DFT results

Task: estimate the harmonic transition-state theory on optB88-vdW//rev-vdW-DF2 result for the reaction SiCl4* → SiCl3* + Cl* on Ni/Si-terminated NiSi(111) precovered with 1.9 (Cp) per nm² (1.54 nm² cell) (remark: the same calculation in rev-vdW-DF2 missed its lab check on clean surfaces' barriers; the saddle is mainly another motion than the bond's breaking; may be too fast, as any rise to the separated fragments isn't counted).
Answer: log10 of the forward rate constant in s⁻¹ at 200 °C 7.4, log10 of the forward rate constant in s⁻¹ at 300 °C 8.2, log10 of the forward rate constant in s⁻¹ at 400 °C 8.9 and log10 of the reactive uptake coefficient at 300 °C, excluding site blocking by the layer -1.6

Q: What does harmonic transition-state theory on r²SCAN+rVV10//rev-vdW-DF2 give for the reaction CHCCH* → CHC* + CH* on Ir(100) (remark: the same calculation in rev-vdW-DF2 missed its lab check on barriers)?
A: The log10 of the forward rate constant in s⁻¹ at 200 °C is 2.8, the log10 of the forward rate constant in s⁻¹ at 300 °C is 4.5, the log10 of the forward rate constant in s⁻¹ at 400 °C is 5.8 and the common logarithm of the rate constant of the back reaction in s⁻¹ per site, at 300 °C and unit coverages is -4.0.

Task: estimate the harmonic transition-state theory on RPBE//rev-vdW-DF2 result for the reaction Rh(acac)(CO)2* → Rh(CH3C(O)CHC(CH2)O)(CO)2* + H* on Rh(211) precovered with 1.7 acac per nm² (1.78 nm² cell, acac: acetylacetonate) (remark: may be too fast, as any rise to the separated fragments isn't counted).
Answer: log10 of the forward rate constant in s⁻¹ at 200 °C -10.6, log10 of the forward rate constant in s⁻¹ at 300 °C -6.7 and log10 of the forward rate constant in s⁻¹ at 400 °C -3.9

Task: estimate the harmonic transition-state theory on r²SCAN+rVV10//rev-vdW-DF2 result for HfH(NH)(ads) → HfH(ads) + NH(ads) on mixed-terminated (Hf/N) HfN(100) (remark: the same calculation in rev-vdW-DF2 missed its lab check on barriers).
Answer: log10 of the forward rate constant in s⁻¹ at 200 °C -13.5, log10 of the forward rate constant in s⁻¹ at 300 °C -9.0, log10 of the forward rate constant in s⁻¹ at 400 °C -5.7 and common logarithm of the rate constant of the back reaction in s⁻¹ per site, at 300 °C and unit coverages 9.8